{"formula": "amorphous Ga-Zn-O with Ga:Zn = 2:1", "case": "Zn atom (neighbours O at 1.93, 1.95, 1.99 and 2.01 Å; nearest metal Zn at 2.86 Å; 4.47 Å from the defect) at an O vacancy holding two H (charge +1; as two H on metals; the missing O was bonded to 2 Ga and 1 Zn; nearest metals Zn at 1.8 Å, Ga at 1.9 Å, Ga at 2.2 Å, Ga at 3.0 Å and Ga at 3.3 Å)", "xc": "LAK on r2SCAN geometries", "remark": "a learned potential made the glass; the structure isn't a minimum in HSE06; the isotropic part lacks core polarization; this form is never the stable one in HSE06", "⁶⁷Zn Fermi contact coupling constant [MHz]": -5.3, "⁶⁷Zn hyperfine coupling Axx (smallest-magnitude principal value) [MHz]": -1.7, "principal value of A(⁶⁷Zn) with the second-largest magnitude [MHz]": -6.0, "⁶⁷Zn hyperfine coupling Azz (largest-magnitude principal value) [MHz]": -8.3}
{"formula": "ordered PtCd₀.₅Zn₀.₅", "sg": "P4/mmm, no. 123", "xc": "TASK", "remark": "not checked against measurements", "areal ballistic conductance for transport normal to the (001) plane [×10¹⁵ S/m²]": 0.727, "areal ballistic conductance for transport normal to the (100) plane [×10¹⁵ S/m²]": 0.643, "areal ballistic conductance for transport normal to the (110) plane [×10¹⁵ S/m²]": 0.584, "areal ballistic conductance for transport normal to the (101) plane [×10¹⁵ S/m²]": 0.628, "areal ballistic conductance for transport normal to the (111) plane [×10¹⁵ S/m²]": 0.604, "ballistic conductance per area, mean over all planes [×10¹⁵ S/m²]": 0.643}
{"formula": "clean (010)-oriented β-Ga₂O₃ slab", "case": "reaction GaCl3(PMe3)2* + 3 H* (on O) → Ga vacancy holding 3 H + GaCl3(PMe3)2(g) at a top Ga atom (originally bonded to 3 O), surface area of 1.37 nm² per cell", "xc": "HSE06-D3(BJ)//r2SCAN+rVV10", "remark": "not checked against measurements; a state may be metastable; the surface is metastable, as it has a lower form", "E_des(etch product) [eV]": 3.29}
{"formula": "an isolated pair of neutral Al and Ar atoms", "case": "lowest electronic state found, relative to the separate atoms", "xc": "scalar-relativistic MP2", "remark": "not checked against measurements", "E_int at R = 0.45 Å [eV]": 826.9, "E_int at R = 0.5 Å [eV]": 611.3, "E_int at R = 0.6 Å [eV]": 356.1, "E_int at R = 0.7 Å [eV]": 224.9, "E_int at R = 0.8 Å [eV]": 151.8, "E_int at R = 0.9 Å [eV]": 106.9}
{"formula": "rutile stannic oxide", "sg": "P4₂/mnm, no. 136", "case": "Sc substituting for Sn (ScSn), -1 charge state, 1 × 10²⁰ defects per cm³, excluding phonon scattering by free carriers", "xc": "PBEsol (partly with r2SCAN force constants) + T-matrix and Boltzmann transport", "remark": "the same calculation in r2SCAN missed its lab check on dopants that give free carriers; the defect's scattering is probably a little low", "mean phonon-defect scattering rate at 1.5 THz (force-constant perturbation only) [ns⁻¹]": 0.12, "mean phonon-defect scattering rate at 2 THz (force-constant perturbation only) [ns⁻¹]": 0.63, "mean phonon-defect scattering rate at 3 THz (force-constant perturbation only) [ns⁻¹]": 27, "mean phonon-defect scattering rate at 4 THz (force-constant perturbation only) [ns⁻¹]": 13, "mean phonon-defect scattering rate at 6 THz (force-constant perturbation only) [ns⁻¹]": 18, "mean phonon-defect scattering rate at 8 THz (force-constant perturbation only) [ns⁻¹]": 29}
{"formula": "amorphous phase of InGaZnO₄ (270 K/ps quench)", "case": "O atom (bonded to 1 In, 1 Ga and 1 Zn; 2.98 Å from the defect) at an O vacancy (charge +2; the missing O was bonded to 2 In and 1 Ga; nearest metals Ga at 1.9 Å, In at 2.4 Å, In at 2.6 Å, Ga at 3.5 Å and Ga at 3.5 Å)", "xc": "DFT (r2SCAN)", "remark": "not checked against measurements; a learned potential made the glass; without the cell's charged background, about 0.2 eV higher per unit of positive charge; with the core hole its sign may differ", "ΔEB(O 1s, initial state) with respect to the pristine-film O average [eV]": 0.71, "initial-state oxygen 1s core-electron binding energy minus that of the same atom without the defect [eV]": 0.52}
{"formula": "free pair of neutral sodium and yttrium atoms", "case": "vs. Ecm, classical scattering on the repulsive part of V(r), lowest state found", "xc": "scalar-relativistic PBE0", "remark": "not checked against measurements", "cross section for momentum transfer at an energy of 100 eV [Å²]": 3.46, "cross section for momentum transfer at an energy of 300 eV [Å²]": 1.90, "cross section for momentum transfer at an energy of 1000 eV [Å²]": 0.941, "cross section for momentum transfer at an energy of 3000 eV [Å²]": 0.429}
{"formula": "SiH₂Cl₂/Al(111), clean surface", "case": "molecularly adsorbed at 0.91 per nm²", "xc": "rev-vdW-DF2", "remark": "partly dissociated, with a bond stretched by over 18%; at best metastable, as a reacted form is lower in r2SCAN+rVV10", "min. d(Cl–Al), adsorbate Cl to surface Al [angstrom]": 2.35}
{"formula": "amorphous In2O3", "case": "O atom (of a hydroxyl; neighbours In at 2.18 Å (which has 5 O), In at 2.19 Å (5 O), In at 2.29 Å (7 O); H at 1.001 Å; 1.0 Å from the defect) at interstitial H (charge +1; as a hydroxyl; nearest metals In at 2.5 Å, In at 2.5 Å, In at 2.7 Å, In at 2.8 Å and In at 2.9 Å)", "xc": "DFT (r2SCAN)", "remark": "such values missed their lab check; a learned potential made the glass", "C_Q (e²qQ/h) of ¹⁷O [MHz]": -4.76, "quadrupolar asymmetry": 0.10}
{"formula": "surface reaction CFO_ads → CF_ads + O_ads on single-crystal Ir(111)", "xc": "RPBE//rev-vdW-DF2", "activation barrier relative to the adsorbed reactant [eV]": 1.92}
{"formula": "ruthenium monosilicide", "sg": "Pm-3m, no. 221", "case": "(211) surface", "xc": "RPBE//rev-vdW-DF2", "remark": "not checked against measurements", "E_vac − EF [eV]": 4.47}
{"formula": "the reaction SiCl3F* → SiCl3* + F* on Si-terminated C49-TiSi2(021) (axes a < c < b)", "xc": "optB88-vdW//rev-vdW-DF2", "remark": "not checked against measurements", "energy change of the surface reaction, each species adsorbed on its own [eV]": -0.54}
{"formula": "an adlayer of NH on Si-terminated NiSi2(111)", "case": "1.15 nm² cell", "xc": "optB88-vdW//rev-vdW-DF2", "remark": "not checked against measurements; the surface itself rearranges; at best metastable in rev-vdW-DF2; lies above a mixture of thinner and denser layers in rev-vdW-DF2", "average formation energy per adsorbate at a coverage of 11.3 nm⁻², relative to gas-phase NH₃ and H₂ [eV]": 0.11}
{"formula": "gas-phase protolysis Ir(MeCp)(chd) + HI → Ir(chd)I + MeCpH", "case": "MeCpH: 1-methylcyclopentadiene, chd: 1,3-cyclohexadiene", "xc": "transition-state theory with Eckart tunneling on ωB97M-V//ωB97X-D3(BJ)", "remark": "this method missed its lab check on rates", "log10 k at 100 °C (high-pressure limit, k in cm³ molecule⁻¹ s⁻¹)": -26.1, "log10 k at 200 °C (high-pressure limit, k in cm³ molecule⁻¹ s⁻¹)": -23.5, "log10 k at 300 °C (high-pressure limit, k in cm³ molecule⁻¹ s⁻¹)": -21.9, "log10 k at 400 °C (high-pressure limit, k in cm³ molecule⁻¹ s⁻¹)": -20.7}
{"formula": "dimolybdenum nitride", "sg": "I4₁/amd, no. 141", "case": "Co diffusion via vacancies, occupying the Mo lattice site, associated with a missing Mo atom", "xc": "optB86b-vdW on r2SCAN geometries", "magnetic moment of Co at the transition state [μB]": 0.51}
{"formula": "wurtzite Al0.83Sc0.17N with Y on 4.17% of the cation sites", "case": "stress-free, one quasi-random Al38Sc8Y2N48 cell, lowest unconstrained path found for polarization reversal in 48 formula units", "xc": "HSE06 on r2SCAN+rVV10 geometries", "remark": "not checked against measurements", "polarization switching barrier [meV per formula unit]": 69.9}
{"formula": "Mo(110) (clean surface)", "case": "reaction MoCl5 → MoCl4* + Cl* at a full inhibitor layer of 3-hexyne (bound by hexyne → C6H9* + ½ H2; 3.3 per nm²), surface cell area 1.54 nm², p = 10 Pa", "xc": "transition-state theory on rev-vdW-DF2//r2SCAN+rVV10", "remark": "not checked against measurements; a product has no bond to the surface, and might desorb; each molecule is taken to wait as the bound ion; from a constrained structure, not a true saddle; the adsorbed precursor is ionized, so this holds only at about one per cell; the product can fall back, so it assumes a further step that takes 1 s; the top may be a constrained point on the way into the layer; with estimated vibrations", "log10 of net reaction events per site per second at 250 °C, disregarding competing reactions": 1.2, "log10 of net reaction events per site per second at 400 °C, disregarding competing reactions": -2.3, "log10 of net reaction events per site per second at 550 °C, disregarding competing reactions": -4.4}
{"formula": "Ge(110) surface with each topmost Ge atom bonded to one H atom", "case": "etch step (*Ge)(*GeH)2GeH + HCl(g) → (*Ge)(*GeH)2GeCl + H2(g) (HCl replacing H), simulation cell of 1.36 nm²", "xc": "transition-state theory on rev-vdW-DF2//r2SCAN+rVV10", "remark": "r2SCAN+rVV10 missed its lab check on barriers", "log₁₀[r(1 Torr, 25 °C)/s⁻¹] for reaction from the gas phase (r per free site)": -13.9, "log₁₀[r(1 Torr, 250 °C)/s⁻¹] for reaction from the gas phase (r per free site)": -6.5, "log₁₀[r(1 Torr, 600 °C)/s⁻¹] for reaction from the gas phase (r per free site)": -2.4, "log10 of the rate constant in s⁻¹ for passage from the adsorbed state through the TS at 25 °C": -7.4, "log10 of the rate constant in s⁻¹ for passage from the adsorbed state through the TS at 250 °C": 1.0}
{"formula": "TiHNCl(ads) → TiHN(ads) + Cl(ads) on TiN(100) with mixed N/Ti termination", "xc": "RPBE//rev-vdW-DF2", "activation barrier relative to the adsorbed reactant [eV]": 1.33}
{"formula": "bulk InP (F-43m) in which 1.56% of the indium sites are occupied by beryllium (impurity density 3.1×10²⁰ cm⁻³)", "case": "periodic impurity array (q = 0), undoped r2SCAN+rVV10 latt. params., w/o SOC", "xc": "DFT (r2SCAN)", "remark": "not checked against measurements", "rigid-band Fermi energy measured downward from the valence band edge of the dopant-free host at matched hole density [eV]": 0.112, "rigid-band density of states at the Fermi level of the undoped host at the same hole concentration [per eV per cm³]": 4.2e+21}
{"formula": "gas-phase dissociation GaMe2(OCH2CF3) → GaMe(OCH2CF3) + CH3", "xc": "B2GP-PLYP-D3(BJ)//ωB97X-D3(BJ)", "remark": "not checked against measurements", "bond dissociation energy at 0 K [eV]": 3.18}
{"formula": "NiLuP", "sg": "P6₃/mmc, no. 194", "case": "structure optimized with r2SCAN", "xc": "r2SCAN with spin–orbit coupling + Boltzmann transport with a constant mean free path", "remark": "not checked against measurements", "transverse orbital magnetoresistance Δρ/ρ at Bλ = 100 T nm (averaged over three axes) [%]": 1.4, "transverse orbital magnetoresistance Δρ/ρ at Bλ = 1000 T nm (averaged over three axes) [%]": 33, "longitudinal orbital MR (three-axis average, field × mean free path = 100 T nm) [%]": 0.097, "longitudinal orbital MR (three-axis average, field × mean free path = 1000 T nm) [%]": 2.6}
{"formula": "wurtzite GaN containing 16.7 at.% erbium relative to total cations", "case": "fully relaxed, one Ga₄₀Er₈N₄₈ SQS, lowest unconstrained polarization switching pathway found for 48 f.u.", "xc": "HSE06 on r2SCAN+rVV10 geometries", "remark": "not checked against measurements", "polarization switching barrier [meV per formula unit]": 86.8}
{"formula": "boron carbide", "sg": "Cm, no. 8", "case": "S substituting for C (SC), lattice site of multiplicity 2 and Wyckoff letter a, bonded to 6 B, bond lengths averaging 1.74 Å", "xc": "DFT (r2SCAN)", "r_min(S–B), charge state q = 0 [angstrom]": 1.79, "Δr(S) from the lattice site, q = 0 [angstrom]": 0.63, "r_min(S–B), charge state q = -1 [angstrom]": 1.77, "Δr(S) from the lattice site, q = -1 [angstrom]": 0.75, "r_min(S–B), charge state q = -2 [angstrom]": 1.77, "Δr(S) from the lattice site, q = -2 [angstrom]": 0.85}